Computed values

At the r²SCAN level, Na2 O1 S2 Ti1 (P2_1/c, monoclinic) shows a shear modulus of 17.5 GPa, a Young's modulus E of 44.2 GPa, a Poisson's ratio ν of 0.27, a mass per unit volume of 2.35 g/cc, a bulk modulus of 30.6 GPa and a universal elastic anisotropy (AU) of 0.39. According to r²SCAN, Cr1 Ga1 Ti2 (P4/mmm, tetragonal) (remark: metallic, and in good metals electrons carry most of the heat) has a B/G of 1.78, a longitudinal speed of sound of 6.32 km/s, a shear sound velocity of 3.58 km/s, a mean acoustic wave velocity of 3.98 km/s, a Debye temperature (ΘD) of 482 K and a glass limit of κ_lat of 1.2 W/(m K). According to r²SCAN, Ca2Pt3AuGa4 (P-4m2) has a cell volume per atom of 19 Å3/atom. At the r2SCAN+rVV10 level, Ag1 As2 Cs1 Si1 (Cmme, orthorhombic) shows an electron effective mass along a of 0.12 m_e, an electron effective mass me* along the c direction of 0.27 m_e and an electron m* (∥ b) of 1.2 m_e. According to r²SCAN, Ca4AuGa3 (Pmm2) has a total DOS at the Fermi energy calculated with SOC of 0.60 per eV per atom. At the r2SCAN+rVV10 level, Ba2 F2 Ge1 Te2 (P-4m2, tetragonal) shows a VB1–VB2 splitting of 1.04 eV. At the r²SCAN level, Ni1 Se4 V2 (C2/m, monoclinic) shows an unscreened plasma frequency of 0.23 eV, a root mean square (RMS) electron velocity on the Fermi surface of 0.90 ×10⁵ m/s, a product of electrical resistivity ρ and carrier mean free path λ of 887 ×10⁻¹⁶ Ω m², a minimum plasma energy ħω_p of 0.20 eV, a plasma frequency along the direction where it is highest of 0.27 eV and a resistivity scaling figure of merit ρλ for the best axis of 682 ×10⁻¹⁶ Ω m². According to r2SCAN+rVV10, SrHgPaBr6 (P-31c) has a spontaneous magnetization of 0.032 T. At the r2SCAN+U level, Al1 F6 Fe1 Li1 (P4_2nm, tetragonal) shows a mean Li Bader volume of 3.0 Å3, a mean Fe Bader volume of 9.6 Å3, a mean Al Bader volume of 3.0 Å3 and a mean F Bader volume of 13.1 Å3. According to r2SCAN+U+rVV10 shifted to the HSE06 gap, MnFeBr4 (C2/m) has a RI (long-wavelength limit) of 1.97, an optical permittivity ε_opt of 3.88, a refractive index at a wavelength of 589 nm of 2.02, a long-wavelength refractive-index anisotropy of 0.065, a Δn(589 nm) of 0.074 and an Abbe number of 27. At the r2SCAN+rVV10 level, As3 Bi1 Se6 (P2_1/m, monoclinic) shows a VB1–VB2 splitting of 0.21 eV. At the r²SCAN level, Hf1 Ni2 Sn1 (P6_3/mmc, hexagonal) shows a principal EFG component Vzz at the Ni site of -2.63 ×10²¹ V/m², a Ni-site field-gradient asymmetry parameter of 0.00, a Ni quadrupolar coupling magnitude of 10.3 MHz, a highest pure quadrupole resonance frequency of nickel of 5.15 MHz, a principal EFG component Vzz at the Hf site of -13.1 ×10²¹ V/m² and a Hf-site field-gradient asymmetry parameter of 0.00. At the r²SCAN level, V (vanadium) (Pm-3n, cubic) shows an elastic stiffness constant C11 of 236 GPa, an elastic stiffness constant C12 of 168 GPa and an elastic stiffness constant C44 of 44.6 GPa. According to r²SCAN, La2 N1 Ni1 (Cmcm, orthorhombic) has an interband contribution to ε2 at 0.5 eV of 35, an interband contribution to ε2 at 0.75 eV of 25, an interband contribution to ε2 at 1 eV of 20, an interband contribution to ε2 at 1.25 eV of 16, an interband contribution to ε2 at 1.5 eV of 16 and an interband contribution to ε2 at 2 eV of 15. At the r2SCAN+U level, Rb3Na2PuF9 (P-3m1) shows an average QTAIM charge of Rb of 0.90 e, an average QTAIM charge of Na of 0.90 e, an average QTAIM charge of Pu of 2.71 e and an average QTAIM charge of F of -0.80 e. According to r²SCAN, Ca2RhPdP2 (Pmc21) has an average interband ε₂ between 800 and 2500 nm of 10. At the r²SCAN level, Ce1 F8 Na3 (Pm-3m, cubic) shows a principal EFG component Vzz at the Na site of 0.10 ×10²¹ V/m², a Na-site field-gradient asymmetry parameter of 0.00, a Na quadrupolar coupling magnitude of 0.256 MHz, a highest pure quadrupole resonance frequency of sodium of 0.128 MHz, a principal EFG component Vzz at the Ce site of 0.00 ×10²¹ V/m² and a principal EFG component Vzz at the F site of 0.15 ×10²¹ V/m². At the r²SCAN level, La1 Pt4 Sn2 Y1 (P-6m2, hexagonal) shows a cell volume per atom of 21 Å3/atom. At the r²SCAN level, Lu1 Pd2 Th1 (Amm2, orthorhombic) shows a principal EFG component Vzz at the Lu site of -3.06 ×10²¹ V/m², a Lu-site field-gradient asymmetry parameter of 0.74, a Lu quadrupolar coupling magnitude of 259 MHz, a highest pure quadrupole resonance frequency of lutetium of 52.2 MHz, a principal EFG component Vzz at the Th site of -15.1 ×10²¹ V/m² and a Th-site field-gradient asymmetry parameter of 0.54. According to r²SCAN, Ca1 Co2 Ga5 (Immm, orthorhombic) has a width of the hyperbolic region of 0.00 eV and an average interband ε₂ between 800 and 2500 nm of 36. According to r2SCAN+U, Ba3Cr2O8 (Cc) has a CBM effective mass of 26.00 m_e. At the r2SCAN+rVV10 level, Ba4AsN (P2/m) shows an electron population outside the atomic regions per formula unit of 0.29. According to r2SCAN+rVV10, Ba1 Bi2 Ga1 (P4/mmm, tetragonal) has a ΔHf of -0.5 eV/atom. At the r²SCAN level, Ag1 Ge1 In1 S4 (I-4, tetragonal) shows a normalized first moment of the occupied Ge 4s projected density of states about the VBM of -9.95 eV, a Ge 4p orbital occupancy per atom of 2.2, a S 3p orbital occupancy per atom of 4.6 and a normalized first moment of the occupied S 3p projected density of states about the VBM of -2.54 eV. At the r2SCAN+U level, B1 Fe1 H1 O9 P2 Rb1 (P2_1/c, monoclinic) shows a B 2p orbital occupancy per atom of 1.1, a normalized first moment of the occupied B 2p projected density of states about the VBM of -6.64 eV, a P 3p orbital occupancy per atom of 1.1, a normalized first moment of the occupied P 3p projected density of states about the VBM of -5.23 eV, an O 2p orbital occupancy per atom of 5.1 and a normalized first moment of the occupied O 2p projected density of states about the VBM of -3.01 eV. At the r²SCAN level, HfTi3Sn2C2 (P3m1) shows a mean Hf Bader volume of 13.6 Å3, a mean Ti Bader volume of 10.0 Å3, a mean Sn Bader volume of 26.4 Å3 and a mean C Bader volume of 14.0 Å3. According to r²SCAN, Ni1 Sc2 Sn2 (C2/m, monoclinic) has a volume-normalized absorption cross section of a small nanosphere in water (400–700 nm) of 15 μm²/μm³ and a volume-normalized absorption cross section of a small nanosphere in water (700–1350 nm) of 6.2 μm²/μm³. At the r2SCAN+rVV10 level, Cu2 Hg1 S2 Sn1 Te2 (C2, monoclinic) shows an elastic stiffness constant C46 of -0.4 GPa. According to r²SCAN, Ba4Ta2WO12 (R3m) has an electron DOS effective mass of 1.6 m_e, a 300 K effective density of conduction-band states NC of 5e+19 cm⁻³, an energy separation to the next conduction band of 0.11 eV, a hole effective mass of 5.3 m_e, a valence-band density-of-states effective mass of 8.2 m_e and a VB effective density of states at 300 K of 5.9e+20 cm⁻³. According to r2SCAN+rVV10, Ba1 Se4 Si1 Sr1 (P2_1/m, monoclinic) has a principal EFG component Vzz at the Ba site of -7.11 ×10²¹ V/m², a Ba-site field-gradient asymmetry parameter of 0.21, a Ba quadrupolar coupling magnitude of 40.6 MHz, a highest pure quadrupole resonance frequency of barium of 20.4 MHz, a principal EFG component Vzz at the Sr site of 2.41 ×10²¹ V/m² and a Sr-site field-gradient asymmetry parameter of 0.72. According to HSE06, ordered CaAs0.5P0.5 (R3m, rhombohedral) has a computed band gap Eg of 0.6 eV. At the HSE06 level, Bi1 La1 Te1 (P4/nmm, tetragonal) shows a computed band gap Eg of 0.0 eV.